Calculated properties

formula & symmetry & case & method & remark & a$_{iso}$(¹⁴N) [MHz] & axial part b of the ¹⁴N hyperfine interaction (A∥ = a$_{iso}$ + 2b) [MHz] \\
\hline
wurtzite aluminum nitride & P6$_3$mc & Zn$_{Al}$–Vac$_{Al}$ pair, charge 0, spin 1, about Cs symmetry, nucleus: N with 3 Al at 1.88 to 1.90 Å, 3.55 Å from the atom with the most spin, mean of 2 alike & r2SCAN on HSE06 geometries & the ground state is unsure; may be spin-contaminated; in a test radical the isotropic part was over 25% off the all-electron value & 24.4 & 18.5 \\